Calculated properties

1. GeVF8 (Pmna), temperature: 300: r²SCAN+U+rVV10 (remark: without scattering by spins) lattice thermal conductivity in r2SCAN+U with dispersion forces at 300 K in the best direction 8.1 W/(m K), mean lattice thermal conductivity with one isotope of each element at 300 K by the Boltzmann equation in r2SCAN+U 4.86 W/(m K), lattice thermal conductivity along a at 300 K by the Boltzmann equation in r2SCAN+U 8.06 W/(m K), lattice thermal conductivity along b at 300 K by the Boltzmann equation in r2SCAN+U 0.98 W/(m K), lattice thermal conductivity along c at 300 K by the Boltzmann equation in r2SCAN+U 5.50 W/(m K)